formula & system & functional & remark & formation energy in the +2 charge state with the Fermi level at the valence band maximum [eV] \\
\hline
rhombohedral moly disulfide & interstitial Cr atom ($\mathrm{Cr_{i}}$), μ$_{i}$ = μ$_{i}$(pure element) for every species & hybrid DFT (HSE06) & a lower state may be missing; a hybrid suits this metal reservoir poorly; not checked against measurements & -0.18 \\